Calculations on Ti2CdSrN4 in P4mm with HSE12s yield a theoretical smallest direct gap of 1.605 eV.
Calculations on AlScY2N4 in Pmmm with r²SCAN+rVV10 yield a theoretical smallest direct gap of 0.800 eV.
Calculations on C4H4I2 in P-1 with HSE06+D3 yield a theoretical smallest direct gap of 3.896 eV.
Calculations on C4H10S in P1 with r²SCAN+D3(BJ) yield a theoretical smallest direct gap of 4.449 eV.
Calculations on Mg2AlNbO6 in Fm-3m with WC yield a theoretical smallest direct gap of 1.778 eV.
Calculations on SnHgRb2Se4 in I-42m (on the lattice of K2HgSnSe4) with HLE16 yield a theoretical smallest direct gap of 2.220 eV.
Calculations on C6H8N2O2 in P21/c with HSE06+D3(BJ) yield a theoretical smallest direct gap of 3.370 eV and a directionally averaged hole effective mass (harmonic mean) of 2.941 m₀.
Calculations on SrAg2Te2 in C2/c with evGW0@r²SCAN yield a theoretical smallest direct gap of 2.079 eV.
Calculations on WYAs3 in P21/m with MVS yield a theoretical smallest direct gap of 0.247 eV.
Calculations on calcium ferrite-type CaAl2O4 in Pnma with r²SCANh yield a theoretical smallest direct gap of 6.433 eV.
With HSE06+D3(BJ), we obtain for ordered HfS1.5Se0.5 in Cm a theoretical smallest direct gap of 1.853 eV.
With B3PW91, we obtain for Pb4H6Cl10Si4 in P-1 (-2.4% uniaxial strain along [100]) a theoretical smallest direct gap of 3.378 eV.